{"compound": "amorphous oxide of In and Zn in the atomic ratio 5:1", "system": "In atom (bonded to 5 O and 1 H; to 5 O without the defect; 2.24 Å from the defect) at an O vacancy holding one H (charge +1; as H on metal; the missing O was bonded to 3 In; nearest metals In at 2.0 Å, In at 2.0 Å, In at 2.2 Å, Zn at 3.3 Å and In at 3.6 Å)", "method": "LAK on r2SCAN geometries", "remark": "such values missed their lab check, which had only other elements; a learned potential made the glass", "¹¹⁵In quadrupole coupling C_Q (eQV_zz/h) [MHz]": 371}